{"compound": "Cr6Cu2CN", "space_group": "Fm-3m, No. 225", "method": "r2SCAN", "remark": "doubtful: the average over energy may be far from the value at the Fermi level itself, and can even change the other way", "density of states within about 0.4 eV of the Fermi energy [states/eV per atom]": 1.156}
{"compound": "ThCoSi3", "space_group": "I4mm, No. 107", "system": "Th_Co^0, 25-atom cell, chemical potentials of the pure elements", "method": "PBEsol", "formation energy E_f [eV]": 7.41}
{"compound": "MnS", "space_group": "Fm-3m", "system": "(001) surface, 7.4 Å film", "method": "LDA", "remark": "not the ground state", "net spin moment [μB/atom]": 1.78}
{"compound": "Fe", "system": "(110)-oriented slab, roughly 14 Å in thickness, outermost Fe sites occupied by Ru", "method": "LDA", "density of states within about 0.2 eV of the Fermi energy [states/eV per atom]": 1.172, "DOS spin polarization near E_F [%]": 17.71, "maximum site-projected spin moment [Bohr magnetons]": 2.185}
{"compound": "WVSe2Te2", "space_group": "P-6m2, No. 187", "system": "As_Te, substitution level 1/8", "method": "MACE-MPA-0 (machine-learned potential)", "remark": "doubtful: it includes the strain energy of another functional's geometry", "substitution energy E_sub [eV]": 0.20}
{"compound": "In3AlN4", "space_group": "P3m1", "system": "Ti substituting for In (site 1 of 3), 1 in 12", "method": "SCAN", "calculated width of the largest electronic gap close to E_F [eV]": 0.658, "calculated energy gap between occupied and unoccupied states [eV]": 0.000}
{"compound": "BiSbTe3", "space_group": "R3m, No. 160", "system": "2D form, 1-layer", "method": "PBEsol+D3(BJ)", "ionization energy [eV]": 5.07}
{"compound": "VAsO5", "space_group": "Pmn21", "method": "PBE+D3(BJ)", "remark": "doubtful", "electron effective mass [m_0]": 5.23}
{"compound": "BaTiO3", "space_group": "Pmm2, No. 25", "system": "ε_biaxial = +1.5%, strain plane (100)", "lab value": "BaTiO3 (P4mm): band gap 3.2 eV (undoped)", "method": "HSEsol", "calculated width of the largest electronic gap close to E_F [eV]": 3.247, "calculated energy gap between occupied and unoccupied states [eV]": 3.247}
{"compound": "TiGe3N4O2", "space_group": "P1, No. 1", "method": "MACE-MPA-0 (machine-learned potential)", "ΔH_f [eV per atom]": -0.92}
{"compound": "NiFe", "system": "(110)-oriented slab, approx. thickness: 9 Å, orientation: {100} (parent cubic basis)", "method": "PW91", "density of states within about 0.2 eV of the Fermi energy [states/eV per atom]": 0.855, "maximum site-projected spin moment [Bohr magnetons]": 2.945}
{"compound": "half-Heusler HfNiSi", "method": "PBEsol", "lowest optical phonon frequency at Γ (imaginary shown as negative) [cm-1]": 247.5}